* Pd2Ni2ZrHf2Sb4 [Pm]: r2SCAN meta-GGA shear modulus 41.4 GPa, Young's modulus 111 GPa, Poisson ratio 0.34, density 9.64 g/cm³, hydrostatic bulk modulus 113 GPa, universal anisotropy index 0.36
* Cu3Si2 [R-3m]: r2SCAN meta-GGA field gradient Vzz (Si) -3.49 ×10²¹ V/m², field gradient's asymmetry (Si) 0.00
* TaHf3Sc2N6 [C2/m]: r2SCAN meta-GGA field gradient Vzz (Sc) -0.31 ×10²¹ V/m², field gradient's asymmetry (Sc) 0.19, quadrupole coupling size (Sc) 1.62 MHz, highest NQR line (Sc) 0.346 MHz, field gradient Vzz (Ta) 2.75 ×10²¹ V/m², field gradient's asymmetry (Ta) 0.47
* NpSc2K2O6 [C2/m]: HSE06 hybrid DFT calculated least direct gap 3.57 eV
* K3RuO5 [P3121]: HSE06 hybrid DFT sizes of the largest moments within atomic spheres (Ru) 0.45 μB, sizes of the largest moments within atomic spheres (O) 0.10 μB
* NiCu5Cl12 [C2/m]: r2SCAN+U+rVV10 Curie Weiss temperature 25 K
* Pd8TiSb2 [Immm]: r2SCAN meta-GGA volume 16.5 Å³/atom
* PuLiNaBr6 [P-31c]: r2SCAN+rVV10 magnetic moment 0.44 μB/atom
* C12H13CuN3O6 [P-1]: r2SCAN+rVV10 field gradient Vzz (Cu) -11.2 ×10²¹ V/m², field gradient's asymmetry (Cu) 0.23, quadrupole coupling size (Cu) 59.6 MHz, highest NQR line (Cu) 30.1 MHz
* FrNbOBr4 [C2]: r2SCAN + SOC valence spin splitting 37 meV, valence spin splitting coefficient α 0.42 eV Å, conduction spin splitting 16 meV
* TmTb2K3Se6 [C2/m]: r2SCAN+rVV10 electron mass (along a) 0.45 m_e, electron mass (along b) 0.45 m_e, electron mass (normal to the ab plane) 0.71 m_e
* AlZnON [Pmc2_1]: r2SCAN meta-GGA electron density of states mass 0.28 m_e, effective density of conduction states at 300 K 3.7e+18 per cm³, distance to the next conduction band 2.72 eV, hole mass 1.1 m_e, hole density of states mass 1.3 m_e, effective density of valence states at 300 K 3.6e+19 per cm³
* Cr2La2C3 [C2/m]: r2SCAN meta-GGA largest spin moment within a sphere 0.91 μB
* Cu4CaAs2 [P4_2/mnm]: r2SCAN meta-GGA reflectance (450 nm) 46 %, reflectance (550 nm) 52 %, reflectance (633 nm) 51 %, reflectance (650 nm) 51 %
* IrK2Te3O12 [C2/m]: r2SCAN meta-GGA electrons per atom (filled shells, K 3p) 6.0, band centre from the valence band top (filled shells, K 3p) -13.08 eV, electrons per atom (filled shells, Ir 5d) 6.5, band centre from the valence band top (filled shells, Ir 5d) -3.51 eV, electrons per atom (filled shells, Te 5s) 0.7, band centre from the valence band top (filled shells, Te 5s) -11.37 eV
* Ba4NaP3O [I4/mcm]: r2SCAN+rVV10 electron density of states mass 1.4 m_e, effective density of conduction states at 300 K 4.3e+19 per cm³, distance to the next conduction band 0.50 eV, hole mass 1.7 m_e, hole density of states mass 1.9 m_e, effective density of valence states at 300 K 6.6e+19 per cm³
* Ni3ScLa2Ge4 [P-4m2]: r2SCAN meta-GGA states at the Fermi level 0.50 per eV per atom
* InIr2Y2 [Immm]: r2SCAN meta-GGA electrons per atom (filled shells, Y 4d) 2.0, band centre from the Fermi level (filled shells, Y 4d) -2.66 eV, electrons per atom (filled shells, Ir 5d) 8.1, band centre from the Fermi level (filled shells, Ir 5d) -2.71 eV, electrons per atom (filled shells, In 5s) 1.2, band centre from the Fermi level (filled shells, In 5s) -6.47 eV
* Ca4AsI5 [C2/m]: r2SCAN+rVV10 energy above hull 8 meV/atom, cohesive energy 3.70 eV/atom, density 4.04 g/cm³, formation energy with spin-orbit coupling -1.768 eV/atom
* PuBaNa2Br8 [P2/m]: r2SCAN+rVV10 site moments (Pu) 4.03 μB
* Ho2NiB4O10 [P21/c]: r2SCAN+U bulk modulus 215 GPa
* In3Se2 [Fdd2]: HSE06 hybrid DFT calculated band gap 0.00 eV
* MgCeTl2Se4 [P2/m]: r2SCAN+rVV10 shifted to the HSE06 gap calculated onset above band gap 0.83 eV, onset of direct absorption at 10 per μm 2.24 eV, direct absorption at 589 nm 6.0 per μm, efficiency of an ideal solar cell 0.5 μm thick by direct absorption 13.0 %
* Al2Au2Cu3 [C2/m]: r2SCAN meta-GGA plasma frequency 6.41 eV, rms Fermi velocity 9.41 ×10⁵ m/s, resistivity times mean free path 11.8 ×10⁻¹⁶ Ω m², lowest plasma frequency 5.99 eV, highest plasma frequency 6.99 eV, resistivity times mean free path along best axis 10.4 ×10⁻¹⁶ Ω m²